Simulation summary

formula & symmetry & system & functional & remark & result \\
\hline
substitutional Ag at the Si site 3.4 Å below the Si/Ti-terminated TiSi(210) surface & - & unit-cell axes b < c < a & rev-vdW-DF2 & this method missed its lab check on pure metals & substitution energy (Ag taken from solid Ag, Si returned to solid Si) 2.55 eV; segregation energy (from the like site 5.0 Å deep, negative if this site is favored) 0.11 eV \\
amorphous multicomponent oxide with In, Ga and Zn cations in a mole ratio of 2:1:3 & - & O atom (of a hydroxyl; neighbours Zn at 1.98 Å (which has 4 O), Zn at 2.00 Å (4 O), Zn at 2.09 Å (4 O); H at 1.022 Å; 1.02 Å from the defect) at interstitial H (charge +1; as a hydroxyl; nearest metals Zn at 2.3 Å, Zn at 2.3 Å, Zn at 2.7 Å, Zn at 2.7 Å and Ga at 2.8 Å), convolved with a 1 eV broadening function, energies calibrated on the observed peak of ZnO & LAK with a full core hole on r2SCAN geometries & not checked against measurements; a learned potential made the glass & peak cross-section of the O K-edge absorption (1st of 2 peaks) 1.08 Mb; peak cross-section of the O K-edge absorption (2nd of 2 peaks) 1.13 Mb \\
monoclinic HfO2 & P21/c & Ta on Hf's site next to Y on Hf's site, charge -1, spin 1/2, about C1 symmetry, nucleus: O with 1 Ta at 2.03 Å and 2 Hf at 2.07 to 2.12 Å, 2.03 Å from the atom with the most spin & HSE06 & - & isotropic ¹⁷O hyperfine coupling a 4.06 MHz; axial ¹⁷O hyperfine coupling b (A∥ = a + 2b) -3.33 MHz; quadrupole coupling eQVzz/h of ¹⁷O -1.69 MHz; field-gradient asymmetry η 0.87; net spin on the atom (in its Voronoi cell) 0.035 electrons; net s spin on the atom (in its PAW sphere) -0.001 electrons \\
copper & Fm-3m & solute Mg on the (111) surface, Mg adatom at an hcp hollow site on the terrace, unreconstructed vicinal (557) surface, A-type steps, terrace width 12.4 Å, one Mg per 7.6 Å of step length & PBEsol & - & height above the unrelaxed terrace 2.01 Å; shortest Mg-Cu distance 2.54 Å \\
initially bare Si(111), with adatoms and rest atoms (2×2), after adsorbing 3.9 HF per nm² & - & 1.53 nm² cell & r2SCAN+rVV10 & a rebuilt layer, which a real surface needn't reach & number of broken back bonds in the cell 6 \\
Ru substituting for Ni at the coincidence interface of NiAl(110) with O-terminated α-quartz SiO2(0001) & - & one solute atom per 1.74 nm², matched at 15:8 surface cells, rotated by 30°, SiO2 strained by 2.9% and 0.8% & r2SCAN & this method missed its lab check; an idealized interface, with no sites tried inside the SiO2; the partner has distorted; the fracture surfaces are metastable; the conductor would break within itself first; the bare oxygen-rich face may have a lower form & Rice-Wang change in the work of separation per solute atom (negative if embrittling) (solute on the NiAl fracture surface) 0.01 eV; change in the work of separation per area (solute on the NiAl fracture surface) 0.00 J/m² \\
adlayer of Cp on Al-terminated D023-ZrAl3(110) & - & supercell area of 1.47 nm² & rev-vdW-DF2 & - & work function (2.7 per nm²) 4.08 eV; mean Bader charge per adsorbate (2.7 per nm²) -0.78 e; work function (3.4 per nm²) 4.06 eV; mean Bader charge per adsorbate (3.4 per nm²) -0.76 e; work function (4.1 per nm²) 4.09 eV; mean Bader charge per adsorbate (4.1 per nm²) -0.75 e \\
second transition state in the aqueous oxidation of the Si-Si bond of Si(OH)F-Si on an edge of a ten-atom cage cut from silicon and capped with H, as on a (100) face (a cluster model of silicon) by H2O2 with HF & - & 3 further explicit waters, etchant at 1 mol/L, its parts already together, multistep oxidation; at this point: Si-O forms, Si-Si breaks, O-O breaks and H transfer & ωB97M-V/SMD//B3LYP-D4 & - & Si-Si Wiberg bond order (bond to the leaving group) 0.68; intrinsic atomic orbital charge on the central Si 1.28 e; intrinsic atomic orbital charge on the leaving Si -0.06 e \\
gaseous CF2I & - & name: difluoroiodomethyl radical & binary-encounter-Bethe (BEB) theory on G0W0 levels//ωB97X-D3(BJ) & this method missed its lab check & peak total electron-impact ionization cross section 8.75 Å² \\
SiF2I2* → SiF2I* + I* on the Si/Ti-terminated C54-TiSi2(131) surface (lattice parameters a < b < c) & - & - & harmonic transition-state theory on optB88-vdW//rev-vdW-DF2 & the same calculation in rev-vdW-DF2 missed its lab check on barriers; it probably has a faster way to split; no saddle, as the path falls straight to the products; a reactant or product has no intact minimum & log10 of the backward rate constant in s⁻¹ (300 °C, per site at unit coverages) 1.7 \\
the reaction PH* → H* + P* on Co/Si-terminated CoSi2(110) & - & - & rev-vdW-DF2 & this method missed its lab check & activation barrier from the adsorbed reactant 0.24 eV \\
amorphous multicomponent oxide with In, Ga and Zn cations in a mole ratio of 2:1:2 & - & In atom (bonded to 5 O at 2.04 to 2.29 Å), no defects, quench #5 & HSE06 on r2SCAN geometries & such values missed their lab check, which had only other elements; a learned potential made the glass & quadrupole coupling C_Q of ¹¹⁵In 201 MHz \\
CuAu-I ordered InGaAs2 & P-4m2 & Zn on Ga's site next to interstitial H, In and Ga in alternate (001) planes (the real alloy is mostly random), charge 0 & r2SCAN & - & Bader charge of In (mean over 2 atoms 4.5 Å from the defect's centre) 0.70 e; Bader charge of As (mean over 2 atoms 4.6 Å from the defect's centre) -0.69 e; Bader charge of Ga (one atom 4.6 Å from the defect's centre) 0.68 e; Bader charge of As (one atom 4.9 Å from the defect's centre) -0.69 e \\
reaction Al(dmap)* → Al* + dmap* on Al/Cu-terminated θ-CuAl2(101) & - & dmap: 1-dimethylamino-2-propoxide & r2SCAN+rVV10//rev-vdW-DF2 & this method puts whole depositions too far uphill & reaction energy (each species adsorbed separately) 0.49 eV \\
amorphous Ga-Zn oxide (Ga:Zn = 1:5) & - & O atom (bonded to 3 Zn; to 4 Zn without the defect; 3.21 Å from the defect) at an O vacancy (charge +2; the missing O was bonded to 2 Ga and 1 Zn; nearest metals Zn at 2.3 Å, Ga at 2.9 Å, Ga at 2.9 Å, Zn at 3.0 Å and Zn at 3.2 Å) & LAK on r2SCAN geometries & such values missed their lab check; a learned potential made the glass; includes a lasting rearrangement of the glass & quadrupole coupling C_Q of ¹⁷O 3.75 MHz \\
α-alumina & - & Zr_Al center, M_tot = 1 μ_B at q = 0, M_tot = 2 μ_B at q = -1 & HISS & such values missed their lab check & relaxation energy (charge 0, from the geometry of charge -1) 1.18 eV; Huang Rhys factor (charge 0, from the geometry of charge -1) 15; effective phonon energy (charge 0, along the 0/-1 configuration coordinate) 69 meV; relaxation energy (charge -1, from the geometry of charge 0) 1.19 eV; Huang Rhys factor (charge -1, from the geometry of charge 0) 16; effective phonon energy (charge -1, along the 0/-1 configuration coordinate) 67 meV \\